r2SCAN+rVV10 with HSE06 band edges run on 6H SiC(0001)B covered by hexagonal GaS(0001) finished: valence-band offset (film minus the substrate) = -0.965 eV, conduction-band offset (film minus the substrate) = -1.60 eV
r2SCAN+rVV10 with HSE06 band edges run on cubic Si(100) covered by tetragonal K₂MgH₄(001), lattice match 3 finished: valence-band offset (film minus the substrate) = -0.909 eV, conduction-band offset (film minus the substrate) = 2.58 eV
r2SCAN+rVV10 run on cubic BaSnO₃(110) with a fcc Ag(110) overlayer, lattice match 2 finished: shortest distance across the interface = 2.24 Å, interfacial dipole energy = -0.466 eV
r2SCAN+rVV10 run on cubic Mg₂Ge(110) with a trigonal HfS₂(0001) overlayer finished: ideal work of separation = 0.462 J/m2, shortest distance across the interface = 2.61 Å, interfacial dipole energy = 1.11 eV
r2SCAN+rVV10 with HSE06 band edges run on cubic SrO(100) covered by cubic BaTe(100), lattice match 2 finished: valence-band offset (film minus the substrate) = 0.996 eV, conduction-band offset (film minus the substrate) = -1.74 eV
r2SCAN+rVV10 with HSE06 band edges run on film of cubic YPd₃(100) on orthorhombic BaH₂(001), lattice match 2 (remark: this method failed a lab check: a barrier's change between two metals on one substrate) finished: n-type Schottky barrier height = 0.845 eV, p-type Schottky barrier height = 3.04 eV
r2SCAN+rVV10 with HSE06 band edges run on Pm-3m Sr3BiN(110) on Pn-3m Cu2O(110) finished: valence-band offset (film minus the substrate) = 1.71 eV, conduction-band offset (film minus the substrate) = 0.482 eV
r2SCAN+rVV10 with HSE06 band edges run on film of α-Pa(101) on orthorhombic SrCaSi(001) (remark: this method failed a lab check: a barrier's change between two metals on one substrate) finished: n-type Schottky barrier height = 0.133 eV, p-type Schottky barrier height = 0.709 eV
r2SCAN+rVV10 run on orthorhombic LaGaO₃(110) with a cubic Rb₂Se(111) overlayer finished: ideal work of separation = 0.729 J/m2, shortest distance across the interface = 2.84 Å, interfacial dipole energy = -0.687 eV
r2SCAN+rVV10 run on cubic MgAu(110) with a fcc Al(110) overlayer finished: ideal work of separation = 1.84 J/m2, shortest distance across the interface = 2.58 Å, contact potential difference = 0.0501 eV
r2SCAN+rVV10 run on half-Heusler HoNiSb(100) with a cubic HfN(100) overlayer finished: shortest distance across the interface = 1.91 Å, interfacial dipole energy = -1.26 eV
r2SCAN+rVV10 with HSE06 band edges run on Co(0001) on PbF₂(111) finished: n-type Schottky barrier height = 2.17 eV